Relaxed structures from a DFT study of interstitial Si near the interface of SiO2 on Si(001) (model 3)

They can include metastable forms and reference structures, such as a clean host or a free molecule. Learned potentials proposed many of the starting structures, and made any amorphous part.

A periodic cell (H6O69Si134, charge +1, net moment 1 μB), relaxed in HSE06:
209
Lattice="10.8886 0 0 0 10.8886 0 0.5359 0.1607 30.0152" pbc="T T T"
O 2.826 8.202 0.169
O 8.324 2.724 0.264
Si 1.672 7.111 0.616
Si 3.938 9.323 0.649
Si 1.31 1.292 0.726
Si 4.429 4.112 0.654
Si 7.268 1.573 0.788
Si 9.439 3.791 0.843
Si 7.478 7.396 0.793
Si 9.169 9.112 0.77
Si 2.846 5.429 1.85
Si 2.844 0.043 1.987
Si 8.342 5.536 1.985
Si 0.118 8.223 1.985
Si 5.597 8.228 1.95
Si 5.702 2.781 2.074
Si 8.33 10.864 2.107
Si 0.065 2.637 2.169
Si 4.249 1.4 3.329
Si 1.51 4.108 3.31
Si 4.244 6.783 3.263
Si 7.005 4.184 3.408
Si 9.738 6.808 3.379
Si 1.476 9.587 3.361
Si 6.863 9.588 3.404
Si 9.659 1.292 3.522
Si 2.882 8.177 4.634
Si 2.883 2.766 4.671
Si 0.194 5.457 4.725
Si 5.583 5.497 4.72
Si 8.305 8.194 4.675
Si 5.56 0.066 4.757
Si 8.322 2.766 4.756
Si 0.175 10.88 4.82
Si 1.546 6.84 6.05
Si 1.544 1.418 6.077
Si 6.942 1.419 6.094
Si 4.23 4.119 6.055
Si 9.713 4.109 6.084
Si 6.959 6.856 6.065
Si 4.207 9.546 6.05
Si 9.653 9.523 6.09
Si 8.316 0.041 7.425
Si 0.183 2.764 7.442
Si 5.588 2.778 7.425
Si 2.889 5.485 7.42
Si 8.333 5.483 7.404
Si 0.157 8.177 7.406
Si 5.597 8.222 7.416
Si 2.882 10.927 7.417
Si 1.5 9.569 8.746
Si 4.246 1.404 8.769
Si 9.697 1.397 8.773
Si 1.533 4.135 8.796
Si 6.969 4.131 8.76
Si 9.695 6.83 8.772
Si 4.247 6.85 8.774
Si 6.95 9.584 8.788
Si 5.608 0.082 10.142
Si 2.9 2.76 10.129
Si 8.337 2.775 10.106
Si 5.623 5.494 10.116
Si 11.061 5.501 10.144
Si 2.873 8.233 10.098
Si 8.326 8.198 10.105
Si 11.044 10.91 10.123
Si 1.54 1.376 11.458
Si 6.994 1.438 11.493
Si 4.275 4.13 11.469
Si 9.683 4.139 11.472
Si 6.977 6.849 11.481
Si 1.524 6.898 11.485
Si 4.226 9.598 11.455
Si 9.667 9.554 11.472
Si 11.045 2.733 12.754
Si 2.935 5.534 12.781
Si 5.608 8.254 12.774
Si 8.307 10.901 12.826
Si 5.65 2.819 12.858
Si 8.338 5.5 12.856
Si 11.013 8.222 12.858
Si 2.88 10.92 12.859
Si 1.531 4.14 14.014
Si 9.706 1.37 14.117
Si 4.328 1.379 14.152
Si 4.293 6.916 14.153
Si 9.656 6.87 14.249
Si 1.481 9.57 14.223
Si 6.92 9.563 14.205
Si 6.993 4.188 14.272
Si 3.07 2.948 15.252
Si 11.067 5.409 15.43
Si 8.369 2.708 15.488
Si 2.872 8.196 15.519
Si 11.049 0.085 15.581
Si 5.783 5.78 15.599
Si 8.282 8.255 15.611
Si 5.594 10.922 15.611
O 1.137 1.123 16.459
Si 4.168 4.493 16.541
Si 10.025 3.78 16.721
Si 1.707 6.558 16.748
Si 7.245 1.18 16.88
Si 4.038 9.675 16.886
Si 9.431 9.831 16.896
Si 6.887 7.177 17.219
O 2.875 5.391 17.282
O 8.314 10.935 17.414
Si 0.67 2.251 17.545
H 3.091 10.607 17.554
O 4.707 3.882 18.007
H 9.52 4.312 17.994
O 6.621 2.028 18.143
O 0.994 7.061 18.125
O 1.948 3.048 18.213
O 9.997 8.962 18.171
Si 5.345 8.531 18.404
O 10.792 1.405 18.69
Si 6.083 3.387 18.816
O 7.257 4.504 18.843
Si 2.68 4.332 18.928
O 9.452 6.42 18.907
Si 10.556 7.615 18.888
Si 7.865 6.024 19.098
O 5.985 9.724 19.346
O 4.663 7.461 19.466
Si 10.657 1.185 20.277
O 5.498 3.13 20.277
O 11.015 8.034 20.372
O 9.083 1.044 20.651
O 7.665 6.279 20.695
O 0.51 10.687 20.68
O 4.634 0.704 20.775
Si 5.549 10.268 20.818
O 0.441 2.455 20.989
Si 4.431 7.545 21.085
O 3.051 2.719 21.202
Si 4.587 2.237 21.274
Si 10.842 9.317 21.345
O 2.94 7.009 21.399
O 4.673 9.093 21.513
O 9.252 9.505 21.615
O 6.894 10.649 21.608
O 1.43 4.753 21.711
Si 8.466 10.912 21.76
Si 1.612 3.133 21.859
O 5.465 6.639 21.916
Si 6.956 6.072 22.149
Si 2.282 5.936 22.423
O 6.92 4.506 22.575
O 5.22 2.447 22.735
O 0.746 9.074 22.716
O 8.766 0.672 23.191
O 3.491 5.17 23.164
O 7.656 6.901 23.349
O 1.466 2.587 23.355
O 1.393 6.684 23.528
Si 6.208 3.432 23.567
Si 0.63 8.042 23.954
H 1.911 3.05 24.071
O 9.982 7.684 24.196
O 7.269 2.508 24.342
Si 8.091 1.136 24.572
O 5.347 4.241 24.669
Si 3.948 5.037 24.699
Si 8.546 7.185 24.68
O 7.108 10.82 25.046
O 4.113 6.494 25.349
O 1.261 8.686 25.269
O 2.758 4.158 25.368
O 8.707 5.802 25.517
O 9.31 1.431 25.582
O 7.928 8.355 25.624
O 5.412 8.795 25.786
H 2.854 10.557 25.857
Si 6.855 9.519 25.983
O 0.76 2.689 26.242
Si 2.116 9.425 26.427
Si 4.517 7.611 26.452
Si 10.149 2.235 26.697
Si 2.049 3.55 26.69
O 9.342 3.612 27.005
Si 8.973 5.194 26.997
O 3.173 8.319 27.01
O 3.143 2.602 27.395
O 5.322 4.135 27.447
O 6.93 10.11 27.496
O 1.662 4.785 27.639
O 5.359 6.812 27.589
O 1.104 9.979 27.561
O 10.207 6.025 27.67
O 5.413 1.433 27.758
O 7.611 5.398 27.834
O 10.341 1.189 27.921
Si 4.606 2.801 28.047
Si 6.031 5.437 28.129
Si 6.168 0.213 28.527
Si 0.583 5.541 28.571
Si 11.038 10.77 28.597
O 9.947 9.736 29.209
O 1.37 6.738 29.315
O 5.087 10.21 29.334
H 7.738 7.311 29.376
O 7.226 0.913 29.517
O 4.455 3.1 29.631
O 10.893 4.472 29.621
O 5.801 5.342 29.733
H 2.393 2.388 29.759
O 0.982 0.347 29.895

A periodic cell (H6O69Si134), relaxed in HSE06:
209
Lattice="10.8886 0 0 0 10.8886 0 0.5359 0.1607 30.0152" pbc="T T T"
O 2.818 8.211 0.166
O 8.306 2.731 0.276
Si 1.669 7.117 0.622
Si 3.936 9.331 0.639
Si 1.295 1.292 0.705
Si 4.423 4.11 0.651
Si 7.257 1.572 0.798
Si 7.467 7.399 0.801
Si 9.167 9.106 0.777
Si 9.417 3.791 0.878
Si 2.837 5.429 1.849
Si 2.832 0.054 1.975
Si 8.322 5.542 2.004
Si 0.11 8.222 1.995
Si 5.585 8.236 1.952
Si 5.684 2.781 2.079
Si 8.321 10.864 2.11
Si 0.05 2.622 2.175
Si 4.223 1.41 3.336
Si 1.492 4.111 3.309
Si 4.226 6.793 3.262
Si 6.978 4.193 3.416
Si 9.72 6.818 3.393
Si 1.462 9.601 3.357
Si 6.846 9.598 3.408
Si 9.635 1.296 3.533
Si 2.864 8.191 4.63
Si 2.858 2.778 4.685
Si 0.178 5.465 4.73
Si 5.558 5.511 4.723
Si 8.285 8.208 4.685
Si 5.539 0.078 4.76
Si 8.3 2.778 4.763
Si 0.153 10.886 4.822
Si 1.504 1.429 6.085
Si 6.914 1.438 6.101
Si 4.205 4.143 6.064
Si 9.689 4.126 6.09
Si 1.528 6.861 6.051
Si 6.931 6.872 6.07
Si 9.629 9.542 6.101
Si 4.179 9.562 6.052
Si 2.845 0.051 7.418
Si 8.29 0.065 7.435
Si 5.563 2.804 7.433
Si 2.868 5.514 7.43
Si 8.307 5.504 7.406
Si 0.139 8.198 7.411
Si 5.567 8.241 7.419
Si 0.145 2.777 7.454
Si 4.193 1.439 8.757
Si 9.648 1.427 8.804
Si 1.506 4.155 8.787
Si 6.951 4.155 8.772
Si 4.223 6.882 8.795
Si 9.671 6.856 8.766
Si 1.468 9.592 8.768
Si 6.91 9.613 8.785
Si 5.546 0.118 10.116
Si 11.02 0.068 10.142
Si 2.868 2.8 10.139
Si 5.613 5.521 10.124
Si 11.021 5.502 10.126
Si 8.307 8.239 10.089
Si 2.838 8.257 10.128
Si 8.285 2.801 10.159
Si 1.497 1.446 11.489
Si 6.864 1.477 11.51
Si 4.263 4.159 11.478
Si 9.673 4.158 11.504
Si 1.484 6.87 11.47
Si 6.989 6.878 11.468
Si 9.618 9.613 11.468
Si 4.176 9.672 11.463
Si 5.604 8.308 12.696
Si 8.214 0.082 12.799
Si 11.028 2.79 12.847
Si 2.906 5.526 12.785
Si 10.963 8.218 12.787
Si 2.845 0.134 12.892
Si 8.332 5.52 12.874
Si 5.559 2.849 12.951
Si 4.293 6.974 14.032
Si 9.551 1.455 14.126
Si 1.579 4.148 14.141
Si 1.41 9.592 14.098
Si 9.67 6.895 14.246
Si 6.871 9.601 14.166
Si 4.183 1.49 14.343
Si 6.981 4.221 14.299
Si 2.903 8.309 15.327
Si 10.838 10.873 15.408
Si 0.292 5.551 15.462
Si 5.719 5.828 15.481
Si 8.226 8.26 15.54
Si 5.588 10.969 15.595
Si 8.357 2.841 15.665
Si 2.992 3.046 15.711
O 0.882 1.08 16.181
Si 4.213 4.699 16.738
Si 1.921 6.753 16.713
Si 10.119 3.998 16.817
Si 3.988 9.731 16.803
Si 7.205 1.185 16.947
Si 9.35 9.782 16.852
Si 6.777 7.225 17.073
O 2.279 2.753 17.216
Si 0.733 2.241 17.299
O 3.051 5.724 17.3
H 3.02 10.677 17.42
O 8.307 10.937 17.414
O 5.045 4.071 17.978
O 1.365 7.647 17.966
O 9.933 8.913 18.118
O 6.478 1.84 18.256
O 7.433 6.413 18.34
Si 5.272 8.569 18.329
O 11.132 1.49 18.645
Si 10.165 5.389 18.747
Si 10.826 7.69 18.741
Si 5.965 3.206 18.96
O 5.886 9.777 19.269
O 7.254 4.039 19.436
O 4.688 7.478 19.417
Si 8.048 5.443 19.493
H 11.213 4.803 19.605
Si 10.764 1.245 20.191
O 5.074 2.92 20.249
O 11.098 8.12 20.289
O 9.169 1.064 20.462
O 0.591 10.757 20.681
Si 5.576 10.224 20.799
O 4.478 0.5 20.958
O 11.251 2.546 20.982
O 7.97 6.066 20.995
Si 4.57 7.466 21.036
Si 10.884 9.372 21.287
Si 4.413 2.047 21.41
O 3.054 7.057 21.411
O 6.949 10.768 21.425
O 1.601 4.793 21.523
O 9.294 9.582 21.543
O 2.887 2.463 21.615
O 4.971 8.94 21.576
Si 8.517 11.001 21.611
O 5.552 6.42 21.763
Si 1.491 3.208 21.906
Si 6.997 5.931 22.277
Si 2.351 5.956 22.353
O 6.914 4.384 22.739
O 0.716 9.081 22.699
O 5.245 2.295 22.771
O 8.75 0.798 23.05
O 3.503 5.178 23.175
O 0.99 2.999 23.418
O 1.37 6.66 23.418
O 7.518 6.841 23.513
Si 6.154 3.291 23.655
Si 0.596 7.995 23.887
H 1.52 3.363 24.131
O 9.945 7.621 24.129
Si 8.145 1.087 24.512
O 7.205 2.397 24.481
O 5.238 4.084 24.726
Si 3.924 5.008 24.708
Si 8.55 7.12 24.732
O 7.275 10.68 24.974
O 1.222 8.583 25.243
O 4.192 6.46 25.343
O 2.672 4.237 25.394
O 9.39 1.395 25.496
O 8.766 5.724 25.532
O 7.997 8.265 25.748
O 5.477 8.772 25.783
H 2.787 10.499 25.764
Si 6.934 9.468 25.99
O 0.776 2.669 26.284
Si 4.563 7.594 26.434
Si 2.091 9.357 26.367
Si 10.159 2.184 26.669
Si 2.057 3.543 26.715
O 9.331 3.539 27.023
Si 8.996 5.129 27.015
O 3.198 8.298 26.95
O 3.189 2.592 27.348
O 5.355 4.138 27.456
O 1.103 9.912 27.528
O 6.962 10.131 27.476
O 5.388 6.814 27.601
O 1.698 4.727 27.738
O 10.238 5.96 27.674
O 5.438 1.434 27.757
O 10.323 1.114 27.878
O 7.64 5.379 27.853
Si 4.632 2.803 28.036
Si 6.059 5.438 28.141
Si 6.185 0.207 28.518
Si 0.598 5.517 28.609
Si 11.05 10.721 28.566
O 9.965 9.702 29.212
O 1.365 6.745 29.321
O 5.101 10.196 29.315
H 7.732 7.316 29.382
O 7.23 0.902 29.526
O 4.451 3.104 29.618
O 10.889 4.483 29.677
O 5.812 5.34 29.743
O 1.011 0.339 29.839
H 2.372 2.414 29.758

A periodic cell (H6O69Si133), relaxed in r2SCAN:
208
Lattice="10.8886 0 0 0 10.8886 0 0.5359 0.1607 30.0152" pbc="T T T"
O 2.811 8.18 0.13
O 8.307 2.681 0.219
Si 4.434 4.037 0.611
Si 1.668 7.072 0.576
Si 3.949 9.291 0.59
Si 1.294 1.282 0.713
Si 7.263 1.509 0.741
Si 9.149 9.067 0.749
Si 9.415 3.757 0.812
Si 7.443 7.363 0.762
Si 2.832 5.38 1.808
Si 2.846 0.029 1.942
Si 5.569 8.2 1.938
Si 8.308 5.504 1.959
Si 0.099 8.178 1.959
Si 5.688 2.723 2.05
Si 8.307 10.825 2.094
Si 10.916 2.612 2.162
Si 4.197 6.759 3.245
Si 4.208 1.384 3.328
Si 1.466 4.098 3.3
Si 1.444 9.577 3.322
Si 6.959 4.16 3.39
Si 9.691 6.791 3.369
Si 6.818 9.574 3.401
Si 9.606 1.279 3.518
Si 2.827 8.164 4.622
Si 2.826 2.754 4.679
Si 0.138 5.445 4.731
Si 5.528 5.476 4.711
Si 8.253 8.181 4.682
Si 5.507 0.049 4.765
Si 8.265 2.754 4.764
Si 0.125 10.862 4.803
Si 1.458 1.411 6.087
Si 6.868 1.421 6.111
Si 4.161 4.124 6.07
Si 9.639 4.111 6.105
Si 1.477 6.849 6.059
Si 6.886 6.851 6.071
Si 4.132 9.542 6.06
Si 9.591 9.528 6.102
Si 2.814 5.498 7.444
Si 8.245 5.487 7.433
Si 5.516 8.218 7.435
Si 10.973 8.185 7.434
Si 2.788 10.922 7.435
Si 8.241 0.047 7.45
Si 5.505 2.781 7.453
Si 10.982 2.76 7.474
Si 4.12 1.428 8.789
Si 9.584 1.418 8.832
Si 6.868 4.146 8.807
Si 1.44 4.152 8.819
Si 4.16 6.871 8.822
Si 9.604 6.85 8.799
Si 1.407 9.584 8.801
Si 6.85 9.601 8.809
Si 5.471 0.101 10.148
Si 8.23 8.225 10.136
Si 10.946 0.056 10.184
Si 2.789 2.792 10.184
Si 8.212 2.8 10.191
Si 5.514 5.501 10.182
Si 10.951 5.503 10.174
Si 2.777 8.247 10.168
Si 1.402 1.452 11.539
Si 6.769 1.486 11.535
Si 1.414 6.881 11.53
Si 6.898 6.861 11.516
Si 9.543 9.6 11.521
Si 4.107 9.66 11.522
Si 4.137 4.164 11.568
Si 9.584 4.169 11.554
Si 8.115 0.089 12.815
Si 5.508 8.265 12.771
Si 2.759 0.14 12.936
Si 10.922 2.796 12.909
Si 2.76 5.522 12.915
Si 8.244 5.53 12.948
Si 10.903 8.223 12.867
Si 5.471 2.855 13.008
Si 9.414 1.474 14.16
Si 4.184 6.958 14.151
Si 1.329 9.63 14.186
Si 6.81 9.588 14.183
Si 1.38 4.16 14.3
Si 9.614 6.886 14.33
Si 4.069 1.511 14.39
Si 6.887 4.224 14.378
Si 2.761 8.29 15.435
Si 10.751 0.085 15.453
Si 5.641 5.817 15.61
Si 8.254 8.342 15.573
Si 5.476 10.934 15.558
Si 10.939 5.505 15.742
Si 8.254 2.847 15.763
Si 2.869 3.077 15.788
O 0.692 1.325 16.14
Si 1.742 6.744 16.837
Si 3.968 9.675 16.845
Si 7.035 1.156 16.916
Si 4.079 4.717 16.866
Si 9.318 9.909 16.948
Si 6.895 7.206 17.064
Si 9.806 4.026 17.244
O 2.14 2.844 17.306
Si 0.604 2.307 17.431
O 2.923 5.76 17.398
O 8.176 0.094 17.464
H 3.065 10.614 17.576
O 1.185 7.589 18.112
O 6.13 1.718 18.16
O 4.739 4.026 18.18
O 7.739 6.344 18.196
Si 5.399 8.579 18.296
O 9.968 9.229 18.294
O 11.21 1.319 18.686
Si 5.825 3.112 18.92
O 7.226 3.876 19.014
Si 8.302 5.065 19.028
Si 10.827 8.05 19.015
O 5.914 9.843 19.232
H 9.97 6.9 19.279
O 4.861 7.461 19.369
Si 10.854 1.43 20.254
O 5.287 2.842 20.394
O 0.558 8.568 20.416
O 9.258 1.25 20.499
O 8.384 5.496 20.637
O 0.45 2.88 20.738
Si 5.702 10.242 20.793
Si 4.93 7.406 20.985
O 0.721 0.246 21.07
O 4.526 0.433 21.092
O 1.823 4.976 21.338
O 7.059 10.908 21.329
Si 4.464 2.011 21.488
O 2.939 2.513 21.527
O 5.979 6.276 21.456
O 3.425 7.117 21.473
Si 11.064 9.675 21.52
Si 8.604 0.265 21.614
O 5.377 8.856 21.57
O 9.438 9.758 21.61
Si 1.603 3.407 21.735
Si 7.389 5.637 21.945
Si 2.566 6.045 22.293
O 7.101 4.169 22.583
O 5.199 2.3 22.905
O 0.811 9.278 22.939
O 8.776 0.945 23.059
O 3.611 5.151 23.142
O 7.954 6.602 23.139
O 1.014 3.244 23.228
O 1.562 6.783 23.31
Si 6.249 3.289 23.647
H 1.604 3.384 23.976
Si 0.752 8.018 23.954
O 10.127 7.552 24.173
Si 8.163 1.085 24.537
Si 8.674 6.997 24.546
O 7.215 2.39 24.578
O 5.452 4.265 24.668
Si 4.023 5.006 24.684
O 7.303 10.636 24.893
O 2.828 4.12 25.342
O 8.784 5.641 25.441
O 4.123 6.462 25.359
O 1.363 8.466 25.366
O 9.416 1.306 25.534
O 7.954 8.151 25.459
O 5.482 8.727 25.728
H 2.852 10.464 25.84
Si 6.965 9.384 25.869
O 0.837 2.609 26.174
Si 4.601 7.561 26.446
Si 2.184 9.319 26.469
Si 10.232 2.142 26.644
Si 2.121 3.471 26.645
Si 9.037 5.083 26.938
O 9.409 3.501 26.976
O 3.304 8.295 27.081
O 3.212 2.501 27.331
O 5.382 4.051 27.411
O 7.026 10.027 27.382
O 1.719 4.667 27.648
O 10.274 5.937 27.586
O 5.469 6.743 27.552
O 1.166 9.876 27.601
O 5.48 1.339 27.694
O 7.687 5.298 27.801
O 10.426 1.12 27.89
Si 4.668 2.706 27.997
Si 6.105 5.35 28.093
Si 6.243 10.993 28.44
Si 0.623 5.466 28.53
Si 11.079 10.698 28.597
O 9.948 9.692 29.187
O 1.391 6.691 29.256
H 7.687 7.293 29.343
O 5.156 10.098 29.25
O 7.279 0.818 29.456
O 4.491 3.004 29.583
O 10.886 4.439 29.599
H 2.329 2.391 29.724
O 5.839 5.256 29.696
O 0.994 0.289 29.91
